disilicon dinitride oxide (Si2N2O), struck N lattice atom, sinoite, lattice axes ordered c < b < a, site with 3 bonds to Si, 200-atom cell, 0 K, primary knock-on directed roughly 3° off one of its bonds, towards the atom at its other end, 3° from the nearest bond direction, 167° from the c axis, line passing 0.1 Å from the Si atom 1.7 Å ahead, single MD trajectory, recoil energy 74 eV
functional: r2SCAN molecular dynamics
distance of the primary knock-on atom (PKA) from its initial position at 26.08 fs: 1.50 Å
distance of the primary knock-on atom (PKA) from its initial position at 38.86 fs: 2.30 Å
distance of the primary knock-on atom (PKA) from its initial position at 58.28 fs: 2.81 Å
distance of the primary knock-on atom (PKA) from its initial position at 88.49 fs: 3.26 Å
distance of the primary knock-on atom (PKA) from its initial position at 130.7 fs: 2.88 Å
distance of the primary knock-on atom (PKA) from its initial position at 195.63 fs: 2.96 Å

cubic gallium(III) antimonide (GaSb) (F-43m, #216), struck Ga lattice atom, single 6.31 eV recoil event, 4 Sb nearest neighbours, 144-atom supercell at 0 K, initial velocity ~3° from [-1-1-1] and 68° from the vector to one of those neighbours, aimed to miss the Sb atom 4.5 Å ahead by 2.3 Å
functional: r2SCAN molecular dynamics
distance of the primary knock-on atom (PKA) from its initial position at 650.3 fs: 5.35 Å